First-principles data

GW (G0W0@PBE) predicts that BaTiO3 (Amm2) (-4.5% biaxial strain in the (010) plane, other dimensions held) has a calculated electronic band gap of 3.78 eV. As measured, unstrained BaTiO3 (P4mm) has a band gap of 3.4 eV.
DFT (PBEsol) predicts that a two-dimensional crystal of CrOCl has a CBM depth below vacuum of 4.88 eV.
PET-OMat-S (machine-learned potential) predicts that Sc3Al2N5 (R-3m) (+4.5% shear strain between [1-100] and [0001]) has a strain energy per atom of 8.275 meV atom⁻¹ and a tangential stress of 5.807 GPa.
DFT (PBE) gives Cr4Os2B (Fd-3m) a formation energy of 0.17 eV per atom.